First-principles data

Calculations on Cs1 Cu1 F3 [P4/mbm] with GGA-PBEsol (remark: doubtful) yield a shear modulus (VRH average) of 18.75 GPa, a Young's modulus E in the Hill approximation of 47.20 GPa, a stiffness matrix element C11 of 44.48 GPa, a stiffness matrix element C12 of 9.70 GPa, a stiffness matrix element C13 of 25.84 GPa and a stiffness matrix element C33 of 130.6 GPa.
Calculations on the In4 Mg5 Pd4 (1 0 1) surface [I4/m] (9.9 Å thick film) with r²SCAN yield an average nearest-neighbour interatomic distance of 2.658 Å, a film thickness t from the outermost nuclear positions of 9.220 Å and a shortest nearest-neighbor distance of 2.558 Å.
Calculations on Pd substituting for Ni in TbNiBC [P4/nmm] (1 in 8) with GGA-PBEsol yield a substitution energy of 0.12 eV.
With GGA-PBEsol, we obtain for Al1 Ga3 In6 P10 [C2] (remark: doubtful: it relaxed to a cell whose proportions differ from the given one's by over 8%) a heat of formation of -0.28 eV atom⁻¹.
With r²SCAN, we obtain for Nb6 Pt1 W1 [I4/mmm] a mean density of states in a window of roughly ±0.4 eV centred on EF of 0.751 states/eV per atom.
Calculations on the Cu1 Rh1 Si2 Zr1 (1 0 0) surface [I-4m2] (3.7 Å thick film) with r²SCAN yield a mean density of states in a window of roughly ±0.2 eV centred on EF of 0.607 states/eV per atom.
With r²SCAN+D3(BJ), we obtain for HfZrV2Se8 [C2/m] an average interlayer spacing of 6.110 Å.
With vdW-DF2, we obtain for the Se5 Y6 Zn1 (0 1 0) surface [C2/m] (12.1 Å thick film) a mean density of states in a window of roughly ±0.2 eV centred on EF of 0.539 states/eV per atom.
Calculations on the La_Y defect (3-fold site) in Ir2 Sb1 Y5 [I4/mcm] (doped with 10% lanthanum) with vdW-DF-cx yield a mean density of states in a window of roughly ±0.4 eV centred on EF of 0.882 states/eV per atom.
With HISS, we obtain for the Bi1 Ca1 Na3 Sb2 Sr2 (0 1 0) surface [Amm2] (7.0 Å thick film) (remark: doubtful: it includes the strain energy of another functional's geometry) a specific surface energy of 0.67 J m⁻².
Calculations on the As_Se defect in Cd1 Hg3 Se1 Te3 [R3m] (1/4 substitution) with r²SCAN (remark: doubtful) yield a substitution energy of 1.17 eV.
Calculations on the neutral Ca_i defect in Ag4 Al5 Ca2 [Fmmm] (cell size N_atoms = 33) with vdW-DF2 yield a mean density of states in a window of roughly ±0.4 eV centred on EF of 0.365 states/eV per atom.
Calculations on Si substituting for Al (site 3 of 5) in Sr2MgAl7 [P-4m2] (1 in 28) with MS-PBEl (remark: doubtful: it includes the strain energy of another functional's geometry) yield a substitution energy of 0.38 eV.
Calculations on the Mo_Hf defect (13-fold site) in Hf3 Te2 [I4/mmm] (1/15 substitution) with r²SCAN+D3(BJ) yield a substitution energy of 1.47 eV.
With r²SCAN, we obtain for the Cd_V defect in α-Zn3V2O8 (1/4 substitution) a total magnetic moment per cell of 3 μB and a highest spin moment of any atom of 0.716 μB.
Calculations on the N_O defect (2-fold site) in Ca3 Ga2 O6 [I4/mmm] (doped with 8.33% nitrogen) with r²SCAN+D3(BJ)-ATM yield a calculated width of the largest electronic gap close to EF of 0.811 eV and a calculated E_LUMO − E_HOMO of 0.438 eV.
With LDA, we obtain for the Mo_Mn defect (site 1 of 2) in Mg1 Mn5 O8 [I-4m2] (1/10 substitution) (remark: not the ground state) a calculated E_LUMO − E_HOMO of 0.000 eV.
With HSE, we obtain for the Ba2 N3 Ta1 (0 0 1) surface [C2/c] (13.2 Å thick film) a calculated lowest direct band-gap energy E_dir of 2.830 eV.
Calculations on the Al4 Co3 (10-11) surface [R-3m] (3.4 Å thick film) with GGA-PBEsol yield a work function φ of 4.11 eV.
Calculations on Bi2 Hf1 O6 Sr1 [R3] with SCAN yield a calculated band gap of 3.35 eV.
Calculations on the Au1 Cu1 O2 (10-10) surface [P6_3/mmc] (12.9 Å thick film) with HSE yield a work function φ of 6.40 eV.
With LDA, we obtain for the Zr_In defect in Al1 In1 Te4 Zn1 [I-4] (1/5 substitution) (remark: doubtful: it includes the strain energy of another functional's geometry) a substitution energy of 0.52 eV.
With PET-MAD-S 1.6 (machine-learned potential), we obtain for Cd1 Pb5 S6 [P-3m1] a mean atomic volume of 25.6 A^3/atom.
With MACE-MPA-0 (machine-learned potential), we obtain for the Al3 Ca3 Ge2 Zn1 (10-10) surface [P-62m] (6.0 Å thick film) a specific surface energy of 0.86 J m⁻².